First-principles data

the second intermediate in the aqueous cleavage of the V-O bond of VO(OH)2-OVO(OH)2 (a cluster model of V2O5) by HF2⁻, 3 further explicit waters, etchant at 1 mol/L, a path on which the metal first binds the new group; at this point: with the bond whole and a new group other than water on the metal | ωB97M-V/SMD//B3LYP-D4 | V-O Wiberg bond order (bond to the leaving group) 1.11